Co1 Fe3 Mn3 Ru1 Zr4 (space group P3m1, trigonal) by DFT-r2SCAN => ΔHf -0.2 eV atom⁻¹